formula  space group  functional  result
HfSnPtTe₆  Cm  TPSS  theoretical minimum direct energy gap 0.485 eV
Mg₃ZnSTe₃  R3m  HSE06  theoretical minimum direct energy gap 2.468 eV; mh* (harmonic average over directions) 0.449 m_0; shear modulus (VRH average) 16.91 GPa; Hill Young's modulus EH 44.94 GPa; c11 71.65 GPa; c12 34.91 GPa